Calculated properties

Formula; Symmetry; System; Functional; Remark; Highest stable charge [e]
HfO2; Pca21; Pd on Hf's site; HSE06; "the carriers may be the host's own; a charge may not be stable"; 2